First-principles data

Crystal; Case; Functional; Remark; E_seg vs. substitutional solute in bulk Mo (E_seg < 0: segregation favored) [eV]
Bi at the Σ19 (116)[1-10] STGB in bcc Mo; substituting on the most compressed Mo site, one solute atom per 0.61 nm²; r2SCAN meta-GGA; this method missed its lab check; -0.60